DFT results

The (100) face of tetragonal MgTaNbO6 (P-42_1m) (9.5 Å film) was studied in HSE06@PBE, where its valence band maximum below the vacuum level equals 9.14 eV.
The (11-20) surface of HfOTe (P3m1) (5.3 Å film) was studied in optB88-vdW, where its valence band maximum below the vacuum level equals 5.38 eV.
The (001) face of tetragonal NaLuO2 (I4_1/amd) (5.0 Å film) was studied in vdW-DF-C09, where its valence band maximum below the vacuum level equals 4.45 eV.
Within r2SCAN meta-GGA, the (11-20) face of trigonal SnGe2Se2Te (P3m1) (4.2 Å film) is found to have a valence band maximum below the vacuum level of 5.13 eV.
Within r2SCAN meta-GGA, the (001) surface of SrZrO3 (Pnma) (8.6 Å film) is found to have a valence band maximum below the vacuum level of 6.00 eV.
Within r2SCAN meta-GGA, the (110) face of sphalerite-type cadmium telluride (9.2 Å film) is found to have a valence band maximum below the vacuum level of 5.52 eV. As measured, the (110) surface of CdTe (F-43m) has an ionisation energy of 5.78 eV ((110) face, photothreshold).
Within WC, the (11-20) face of wurtzite zinc sulfide (3.8 Å film) is found to have a valence band maximum below the vacuum level of 6.39 eV. Measurements on ZnS (phase not stated) find an ionisation energy of 7.5 eV.
Within WC, the (010) face of monoclinic InGa2Al3As6 (Cm) (12.2 Å film) is found to have a valence band maximum below the vacuum level of 5.08 eV.
The (11-20) face of rhombohedral Al2NP (R3m) (7.0 Å film) was studied in vdW-DF, where its valence band maximum below the vacuum level equals 5.33 eV.
A sheet of Hf3ZrSe8 (P2/m) (2 layers) was studied in HSE06@PBE, where its valence band maximum below the vacuum level equals 5.87 eV.
An atomically thin sheet of rhombohedral BiSbTe3 (R3m) (1 layer) was studied in PBE0@PBE (remark: doubtful), where its valence band maximum below the vacuum level equals 5.56 eV.
A thin film exposing the (111) face of strontium fluoride (about 10 Å thick, with Cl for the outermost F) was studied in revPBE, where its valence band maximum below the vacuum level equals 8.53 eV.
Within DFT (PBE), the (11-20) face of trigonal ordered Sn0.25Si0.75 (P3m1) (10.0 Å film, hydrogen-capped) is found to have a valence band maximum below the vacuum level of 4.51 eV.
The (110) face of chalcopyrite silver aluminum telluride (8.8 Å film) was studied in DFT-LDA, where its valence band maximum below the vacuum level equals 5.51 eV.
Within DFT (PBE), the (11-20) face of rhombohedral In2Ga2AlAs5 (R3m) (8.4 Å film) is found to have a valence band maximum below the vacuum level of 5.03 eV.
The (11-20) surface of In2Ga2AlSb5 (R3m) (4.5 Å film) was studied in DFT (PBE), where its valence band maximum below the vacuum level equals 4.89 eV.
Within DFT (PBEsol), the (0001) face of ilmenite-type magnesium metasilicate (4.6 Å film) is found to have a valence band maximum below the vacuum level of 4.54 eV.
The (110) face of tetragonal ordered Hf0.5Zr0.5O2 (I4_1/a) (3.6 Å film) was studied in HSE06@PBE, where its valence band maximum below the vacuum level equals 7.39 eV.
Within optB86b-vdW, the (100) face of orthorhombic BiSbSe3 (Pnma) (17.4 Å film) is found to have a valence band maximum below the vacuum level of 5.47 eV.
Within DFT (PBE), the (010) face of monoclinic ordered AlP0.75As0.25 (Cm) (9.8 Å film) is found to have a valence band maximum below the vacuum level of 5.59 eV.
The (100) surface of Pb2SSe (P4/nmm) (8.6 Å film) was studied in r2SCAN meta-GGA, where its valence band maximum below the vacuum level equals 4.66 eV.
The (100) face of tetragonal LiBGeO4 (I-4) (9.0 Å film) was studied in DFT (PBE), where its valence band maximum below the vacuum level equals 7.20 eV.
The (111) surface of PbF2 (Fm-3m) (6.8 Å film) was studied in DFT (PBEsol), where its valence band maximum below the vacuum level equals 6.49 eV.
The (11-20) face of rhombohedral ordered Ga0.2Al0.8Sb (R3m) (4.4 Å film) was studied in DFT (PBE), where its valence band maximum below the vacuum level equals 5.07 eV.